Simulation summary

reduced-density amorphous InGaZnO4 (ρ = 4.75 g cm⁻³), In atom (bonded to 5 O at 2.06 to 2.23 Å), defect-free, quenched sample 2 | r²SCAN (remark: such values missed their lab check, which had only other elements; a learned potential made the glass) | ¹¹⁵In C_Q -163 MHz | electric-field-gradient (EFG) asymmetry η 0.75